Computed values

Crystal	System	Theory	Remark	Result
model SiOCH: methylated a-SiO2, 2.8 Si-CH3 nm⁻², 1.4 OH nm⁻²	reaction O-H* + Ru(C6H6)(chd) → O-Ru(C6H6)(chd·H)* (Ru(C6H6)(chd) = (benzene)(1,3-cyclohexadiene)ruthenium) at a full inhibitor layer of (dimethylamino)trimethylsilane (bound by SiMe3(NMe2) + H* → SiC3H9* + C2H7N; 0.7 per nm²), 1.45 nm² cell	HSE06-D3(BJ)//r²SCAN+rVV10	not checked against measurements; one patch of a glass that a learned potential made; the slab may have a lower form	apparent barrier (transition state vs. separated reactants) 1.11 eV; ETS − EIS, with the adsorbed state as initial state (IS) 1.85 eV; transition-state destabilization by the inhibitor (positive if raised), inhibited minus uninhibited surface at their respective best sites 0.91 eV; adsorbed-product state energy with respect to the isolated reactants -0.05 eV
amorphous Al2O3 with 7.2 OH/nm²	reaction [C3H7O]* + MoO2Cl2 → Cl* + [C3H7O]MoO2Cl at a full inhibitor layer of isopropanol (bound by iPrOH + OH* → C3H7O* + H2O; 3.6 per nm²), 1.11 nm² cell	rev-vdW-DF2//r²SCAN+rVV10	not checked against measurements; from a constrained structure, not a true saddle; one patch of a glass that a learned potential made; the constraint may raise the top; the slab has a lower form; the true top may be higher	apparent barrier (transition state vs. separated reactants) 0.30 eV; ETS − EIS, with the adsorbed state as initial state (IS) 0.61 eV
clean Mo(110) surface	reaction Mo(MeCp)(CO)2(NO) → O* + C8H7MoNO2* (Mo(MeCp)(CO)2(NO) = dicarbonyl(methylcyclopentadienyl)(nitrosyl)molybdenum) at a full inhibitor layer of acetic acid (bound by AcOH → C2H3O* + O* + ½ H2; 3.9 per nm²), less one molecule per cell,, 1.54 nm² cell	rev-vdW-DF2//r²SCAN+rVV10	not checked against measurements; an unconfirmed saddle	apparent barrier (transition state vs. separated reactants) -3.66 eV; transition-state destabilization by the inhibitor (positive if raised), inhibited minus uninhibited surface at their respective best sites 2.49 eV
amorphous Si3N4, surface groups: 4.3 NH2/nm² + 4.3 NH/nm²	reaction [C5H7O2]* + MoO2Cl2 → Cl* + [C5H7O2]MoO2Cl at a full inhibitor layer of acetylacetone (enol) (bound by Hacac + NH2* → C5H7O2* + NH3; 3.4 per nm²), less one molecule per cell,, 1.16 nm² cell	ωB97M-V//r²SCAN+rVV10	not checked against measurements; its edge-sharing tetrahedra may be unusually reactive; one patch of a glass that a learned potential made; the slab has a lower form	apparent barrier (transition state vs. separated reactants) 1.68 eV; ETS − EIS, with the adsorbed state as initial state (IS) 2.71 eV; adsorbed-product state energy with respect to the isolated reactants -0.04 eV; reaction energy to the fully separated products, referenced to the separated reactants 0.15 eV
clean Ru(0001) surface	reaction Hf(NEtMe)4 → C12H31HfN4* + H* (by C-H scission; Hf(NEtMe)4 = tetrakis(ethylmethylamido)hafnium) at a full inhibitor layer of trimethoxy(propyl)silane (bound by Si(nPr)(OMe)3 → SiC6H15O3* + ½ H2; 1.9 per nm²), 1.57 nm² cell	rev-vdW-DF2//r²SCAN+rVV10	not checked against measurements; an unconfirmed saddle; the inhibitors move aside, over an unknown barrier	apparent barrier (transition state vs. separated reactants) 0.53 eV; ETS − EIS, with the adsorbed state as initial state (IS) 1.29 eV; transition-state destabilization by the inhibitor (positive if raised), inhibited minus uninhibited surface at their respective best sites 3.24 eV
clean W(110) surface	reaction Mo(CO)6 → Mo(CO)5* + CO* at a full inhibitor layer of benzotriazole (bound by benzotriazole → C6H5N3*; 2.0 per nm²), 1.48 nm² cell	rev-vdW-DF2//r²SCAN+rVV10	not checked against measurements; from a constrained structure, not a true saddle	apparent barrier (transition state vs. separated reactants) -0.85 eV; transition-state destabilization by the inhibitor (positive if raised), inhibited minus uninhibited surface at their respective best sites 3.99 eV
borophosphosilicate glass (Si28B6P4O75, B:P:Si = 3:2:14)	reaction P-O + HF → P-F + H-O of one molecule with one P-O bond, lowest found in a search over such bonds	r²SCAN+rVV10	barely checked against measurements; the glass is a bond-switching model; probably about 0.2 eV too low, to judge by coupled cluster on molecules; the molecule may have easier ways to react; a higher saddle may lie on the way; the H passes by way of another atom	TS energy (relative to the isolated molecule and bare glass) 0.31 eV
clean TiN (100) facet	reaction Ru(PhEt)(Et-chd) → Ru(PhEt)* + Et-chd* (Ru(PhEt)(Et-chd) = (1-ethyl-1,4-cyclohexadiene)(ethylbenzene)ruthenium) at a full inhibitor layer of pyridine (bound by pyridine → C5H4N* + ½ H2; 4.5 per nm²), less one molecule per cell,, 1.78 nm² cell	r²SCAN+rVV10	not checked against measurements; from a constrained structure, not a true saddle	apparent barrier (transition state vs. separated reactants) 3.80 eV; transition-state destabilization by the inhibitor (positive if raised), inhibited minus uninhibited surface at their respective best sites 3.70 eV